Computed values

N at the Σ5 (310)[001] symmetric tilt grain boundary in fcc Rh, interstitial, 4.38 solute atoms/nm² by DFT-r2SCAN -> nearest-neighbour N–Rh spacing (minimum) 1.92 Å, Q_Bader of solute N -0.90 e, expansion normal to the boundary relative to the clean boundary 0.24 Å